Calculated properties

- S$_2$Se$_2$VW$_2$ in P-1, no. 2: r²SCAN+rVV10 mass density 8.57 g/cm3, energy above the convex hull of competing phases 120 meV atom⁻¹, atomization energy per atom 5.48 eV/atom